We ran r2SCAN on rhombohedral MgMnC2O6 (space group R-3) and found that its largest local magnetic moment (spin contribution) is 4.456 μB.